First-principles data

r²SCAN ΔSCF run on a-In2O3, In atom (with a share of the trapped electrons; neighbours O at 2.12, 2.15, 2.28, 2.28 and 2.44 Å; nearest metal In at 3.09 Å; 2.09 Å from the defect) at an O vacancy (charge 0; the missing O was bonded to 3 In; nearest metals In at 1.7 Å, In at 2.1 Å, In at 2.3 Å, In at 3.3 Å and In at 4.0 Å) (remark: not checked against measurements; a learned potential made the glass; the structure isn't a minimum in HSE06; it may ionize in a larger cell) finished: ΔBE(In 3d) relative to the In mean in the defect-free film = -0.07 eV
LAK ΔSCF on r²SCAN geometries run on a-InGaZnO4, Zn atom (neighbours O at 1.86, 1.87 and 1.92 Å; nearest metal Zn at 3.08 Å; 2.21 Å from the defect) at an O vacancy (charge +2; the missing O was bonded to 1 In, 1 Ga and 1 Zn; nearest metals In at 2.1 Å, Zn at 2.2 Å, Ga at 2.4 Å, Zn at 2.9 Å and Zn at 3.0 Å) (remark: not checked against measurements; a learned potential made the glass; without the cell's charged background, about 0.2 eV higher per unit of positive charge) finished: ΔBE(Zn 2p) relative to the Zn mean in the defect-free film = 0.50 eV
r²SCAN + dilute-defect thermodynamics run on orthorhombic NiSi (space group Pnma, No. 62), nickel vacancy defect (VNi) (remark: this method missed its lab check on diffusion in compounds) finished: effective formation energy at 300 °C in the stoichiometric crystal = 1.34 eV, apparent activation energy of defect formation at 300 °C for a 0.2 at.% Ni excess = 2.22 eV, apparent activation energy of defect formation at 300 °C for a 0.2 at.% Si excess = 0.11 eV
r²SCAN+rVV10//rev-vdW-DF2 run on reaction Ta(N(CH3)2)4(NH)* → Ta(HN(CH3)2)(N(CH3)2)3N* on N-terminated ε-TaN(10-11) (remark: the same calculation in rev-vdW-DF2 missed its lab check) finished: transition-state energy relative to the adsorbed reactant = 0.76 eV
PBEsol on rescaled r²SCAN geometries run on MoP (space group P-6m2), free-standing 0.44 nm diameter [10-10] nanowire, 6 atoms per repeat, as Mo3P3 (remark: partly reconstructed from the ideal cut) finished: Fermi-level DOS per atom = 0.504 states/(eV atom)
rev-vdW-DF2 run on CoH(PF3)4 adsorbed on the (100) face of CoSi terminated by both cobalt and silicon and already bearing 15.4 silicon adatoms per square nanometer, surface cell area 1.56 nm² (remark: this method missed its lab check on clean surfaces; the layer is metastable) finished: binding energy to the surface (negative if bound) = -0.67 eV, E_ads − E_ads(clean surface), positive if weaker = 0.05 eV
rev-vdW-DF2 run on H adatom on Ru(0001) already carrying 3.9 O atoms/nm², surface cell area 1.02 nm² (remark: this method missed its lab check on clean surfaces) finished: E_f [reference species: H2(g)] = -0.35 eV, E_ads − E_ads(clean surface), positive if weaker = 0.27 eV
r²SCAN+rVV10 run on amorphous HfO2 with 6.7 OH per nm², reaction O-H* + Hf(OtBu)4 → O-Hf(OtBu)3* + tBuOH (Hf(OtBu)4 = tetrakis(tert-butoxo)hafnium) at a full inhibitor layer of acetic acid (bound by AcOH + OH* → C2H3O2* + H2O; 6.7 per nm²), less one molecule per cell,, 1.19 nm² cell (remark: a surface atom is drawn up, over an unknown barrier; an unconfirmed saddle; one patch of a glass that a learned potential made) finished: shorter reacting H-O distance at the transition state = 0.97 Å, TS H···O distance, longer reacting contact = 1.95 Å, shorter reacting Hf-O distance at the transition state = 2.01 Å, TS Hf···O distance, longer reacting contact = 2.86 Å